Computed values

Crystal	Symmetry	Functional	Remark	Ballistic conductance per unit area across the (111) plane [×10¹⁵ S/m²]	Mean ballistic G/A, averaged over all planes [×10¹⁵ S/m²]
ScPtGa intermetallic	Pnma, #62	hybrid DFT (HSE06)	not checked against measurements	0.561	0.539